{"compound": "monoclinic HfO2", "space_group": "P2_1/c, #14", "system": "Mo_{i} center, net spin 1 μB at charge -1 and 0 μB at charge -2", "method": "HISS", "remark": "such values missed their lab check", "vertical photoionization energy for electron emission from charge state -2 [eV]": 1.42}
{"compound": "baddeleyite (ZrO2)", "system": "F_{i} center, net spin 2 μB at charge +1 and 1 μB at charge 0, in a metastable form at charge +1", "method": "DFT-HSE06", "remark": "the same atoms are lower as another defect; the host also self-traps holes; such energies were too low in their lab check", "vertical optical transition energy for hole ionization at q = +1 [eV]": 1.48}